DFT results

When a neutral In vacancy (V_In) in tetragonal MgInAl (space group No. 107) (supercell size: 27 atoms) is calculated with MN15-L, the DOS near EF (about ±0.4 eV) is 0.445 states/eV per atom.
When tetragonal MoPt5Cu4 (space group No. 123) is calculated with HSE, the DOS near EF (about ±0.4 eV) is 0.484 states/eV per atom.
We ran r²SCAN on an Ir substitutional on Pt (Ir_Pt) (next to 6 Fe, 6 Mn, 1 Pd and 1 Pt) in orthorhombic Mn3Fe6Pt2Pd (space group No. 25) (on 1 of 4 sublattice sites) and found that its DOS near EF (about ±0.4 eV) is 0.623 states/eV per atom, its degree of spin polarisation around EF is -48.35 %, its cell spin magnetic moment is 60.28 Bohr magnetons and its highest spin magnetic moment among all atomic sites is 3.892 Bohr magnetons.
We ran HSE on a Zn substitutional on Ni (Zn_Ni) (next to 4 Ni and 8 Pt) in monoclinic NiPt (space group No. 12) (on 1 of 16 sublattice sites) (remark: doubtful: the cells may be in different spin or electronic states, so their differences needn't come from the stated change) and found that its DOS near EF (about ±0.4 eV) is 0.324 states/eV per atom, its degree of spin polarisation around EF is -19.15 %, its cell spin magnetic moment is 18.41 Bohr magnetons and its highest spin magnetic moment among all atomic sites is 1.316 Bohr magnetons.
When neutral antisite La on the Ir sublattice (La_Ir) in trigonal SrLaIr (space group No. 156) (supercell size: 27 atoms) is calculated with GGA-PBEsol, the DOS near EF (about ±0.4 eV) is 0.722 states/eV per atom.
When an Ag substitutional on Au (Ag_Au) (3-fold site) in trigonal Sr2Au6Ge3 (space group No. 157) (on 1 of 18 sublattice sites) is calculated with r²SCAN, the DOS near EF (about ±0.4 eV) is 0.368 states/eV per atom.
When Sr3Cu2Fe2As4 (space group P-3m1) is calculated with HSE, the DOS near EF (about ±0.4 eV) is 0.155 states/eV per atom, the degree of spin polarisation around EF is -40.84 % and the highest spin magnetic moment among all atomic sites is 3.534 Bohr magnetons.
When orthorhombic Ca2In8Ga (space group No. 65) is calculated with r²SCAN, the DOS near EF (about ±0.4 eV) is 0.431 states/eV per atom.
We ran HISS on a Ti substitutional on Mo (Ti_Mo) in Chevrel-phase SrMo6Se8 (on 1 of 12 sublattice sites) (remark: doubtful: the average over energy may be far from the value at the Fermi level itself, and can even change the other way) and found that its DOS near EF (about ±0.4 eV) is 0.106 states/eV per atom.
We ran r²SCAN on a neutral Se vacancy (V_Se) (site 1 of 2) in rhombohedral manganese(II) selenide (space group No. 166) (supercell size: 24 atoms) (remark: not the ground state) and found that its DOS near EF (about ±0.4 eV) is 0.615 states/eV per atom, its degree of spin polarisation around EF is -0.26 %, its cell spin magnetic moment is 52.48 Bohr magnetons and its highest spin magnetic moment among all atomic sites is 4.311 Bohr magnetons.
When a Co substitutional on Fe (Co_Fe) in L12 Fe3Pt (on 1 of 24 sublattice sites) is calculated with GGA-PBEsol, the DOS near EF (about ±0.4 eV) is 1.201 states/eV per atom, the degree of spin polarisation around EF is -25.98 %, the cell spin magnetic moment is 63.98 Bohr magnetons and the highest spin magnetic moment among all atomic sites is 2.666 Bohr magnetons.
When monoclinic VIr (space group No. 12) is calculated with GGA-PBEsol, the DOS near EF (about ±0.4 eV) is 1.073 states/eV per atom.